Calculated properties

crystal  space group  functional  shear elastic modulus [GPa]  Young's modulus E [GPa]
α-Hf2O(PO4)2  C2/m  r2SCAN+rVV10  56  138